Formula & Space group & System & Theory & Remark & Result \\
\hline
Ag8SF6 & R-3 & - & SG4 & - & minimum optical phonon frequency ω$_{min}$ at the Γ point (imaginary modes negative) 23.47 1/cm \\
Sn2Si4GeC & Cmm2 & - & PET-MAD-S 1.6 (machine-learned potential) & - & speed of sound (longitudinal, polycrystalline) 5.786 km/s; transverse sound velocity v$_t$ of the polycrystalline aggregate 3.222 km/s; Θ$_D$ (elastic) 389.6 K \\
CHfNbSn & P$\bar{3}$m1, no. 164 & - & r2SCAN+SOC & - & formation enthalpy -0.69 eV per atom \\
Cd$_2$GaLiO$_4$ & I$\bar{4}$2m, no. 121 & fixed LiZn$_2$GaO$_4$ cell & PBEsol & without LO-TO splitting & top zone-centre optical mode 698 1/cm \\
HfTe$_6$TiZr & P3m1, no. 156 & - & rVV10 & - & electronic DOS in a window of about ±0.2 eV centered on the Fermi energy 0.414 states/eV per atom \\
Al$_2$Co & Fm$\bar{3}$m, no. 225 & - & r²SCAN & - & ρ$_{calc}$ 4.239 g/cm³; mean nearest-neighbor separation 2.431 Å; unit-cell edge length a 5.614 Å; average distance from the Co site to its 8 nearest neighbors 2.431 Å \\
VSTe & P3m1 & - & PBEsol+DMFT & - & largest lasting magnetic moment of any d shell in the paramagnetic regime 1.122 μB; largest instantaneous d-electron local moment 2.105 μB; mass enhancement m*/m 2.146 \\
Mg4AsPN6 & Cm & - & PET-OMat-S+D3(BJ) (machine-learned potential) & - & G$_{VRH}$ 76.32 GPa; Hill-averaged Young's modulus 194.5 GPa; highest zone-center phonon frequency of the computed cell 956.5 1/cm; Hill-averaged Poisson ratio 0.274; speed of sound (longitudinal, polycrystalline) 8.386 km/s; transverse sound velocity v$_t$ of the polycrystalline aggregate 4.676 km/s \\